Computed values

Crystal, Case, Method, Remark, Sphere-integrated spin magnetization of the escaping fragment at 113.8 fs [μ_B], Sphere-integrated spin magnetization of the escaping fragment at 148.3 fs [μ_B], Sphere-integrated spin magnetization of the escaping fragment at 179.8 fs [μ_B], Sphere-integrated spin magnetization of the escaping fragment at 214.3 fs [μ_B], Sphere-integrated spin magnetization of the escaping fragment at 256.3 fs [μ_B]
"hydroxylated monoclinic HfO2(-111), with 2.3 terminal OH and 2.3 bridging OH per nm², then modified (OH replaced by F: 3.1 per nm²)", "recoil ejection of HfF from the surface, kick along the outward normal to the group HfF as a whole, which has 5 Hf-O and 1 Hf-F bonds to the surface and whose Hf lies 1.85 Å below the highest atom, 1.31 nm² cell at 0 K, one trajectory after a recoil of 22.6 eV, the departing fragment being the kicked atoms with any ligands that hung on them, less any that have broken away", r²SCAN molecular dynamics, "may be off, as the trajectory didn't conserve energy well", 0.00, 0.00, 0.00, 0.00, 0.00